First-principles data

formula	case	functional	remark	result
W(CH2) adsorbed on W(110)	-	rev-vdW-DF2	-	net Bader charge on the adsorbate -0.76 e; work function change on adsorption (one adsorbate per 1.14 nm²) -0.58 eV; highest harmonic wavenumber of the adsorbate 2922 cm-1
Cu(dmap)2 adsorbed on Al-terminated θ-CuAl2(001) precovered with 5.5 CH3 per nm²	1.83 nm² cell, dmap: 1-dimethylamino-2-propoxide	rev-vdW-DF2	the surface itself rearranges; the layer rearranges into a higher form than its reference, and a lower one may exist	net Bader charge on the adsorbate -2.19 e; work function change on adsorption -0.96 eV; highest harmonic wavenumber of the adsorbate 3061 cm-1
PO adsorbed on Ru(10-15)	-	rev-vdW-DF2	-	net Bader charge on the adsorbate -0.49 e; work function change on adsorption (one adsorbate per 1.35 nm²) 0.20 eV; highest harmonic wavenumber of the adsorbate 896 cm-1
PH3 on the fully Si–H terminated Si(111) surface	coverage 0.87 per nm², intact	r²SCAN+rVV10	-	net Bader charge on the adsorbate 0.00 e; vacuum level shift on adsorption 0.07 eV